DFT results

cubic ordered Mg<sub>0.75</sub>Cd<sub>0.25</sub>S (P-43m, No. 215) by r2SCAN's bands fitted to HSE06's (with spin-orbit coupling) -> E<sub>g</sub> used (HSE06+SOC) 3.74 eV